First-principles data

| Crystal | Case | Functional | S-H distance (bond that the reaction breaks) [Å] | S-H Mayer bond order (bond that the reaction breaks) | Rh-S distance (bond that the reaction forms) [Å] | Rh-S Mayer bond order (bond that the reaction forms) | Rh-H distance (bond that the reaction forms) [Å] | Rh-H Mayer bond order (bond that the reaction forms) |
|---|---|---|---|---|---|---|---|---|
| transition state of the gas-phase oxidative addition Rh(EtCp) + H2S → RhH(EtCp)(SH) | triplet path, step 1 of 2 | ωB97X-D3(BJ) | 1.39 | 0.83 | 2.38 | 0.57 | 2.07 | 0.14 |